Q: What does GFN1-xTB (tight binding) give for Nb1 S10 W4 (Cm, no. 8)?
A: The density of states N(E) averaged over approximately EF ± 0.4 eV is 0.366 states/eV per atom.

Q: What does r2SCAN give for a Vac_Ta^× center (site 1 of 7) in N4 Nb1 Ta7 (P3m1, no. 156) (48-atom host supercell)?
A: The density of states N(E) averaged over approximately EF ± 0.4 eV is 0.415 states/eV per atom.

Q: What does r2SCAN give for Al11 Hf8 Sn1 W4 (C2/m, no. 12)?
A: The density of states N(E) averaged over approximately EF ± 0.4 eV is 0.542 states/eV per atom.

Q: What does LDA give for As4 Cu3 Pt1 Sr2 (P-4m2, no. 115)?
A: The density of states N(E) averaged over approximately EF ± 0.4 eV is 0.394 states/eV per atom.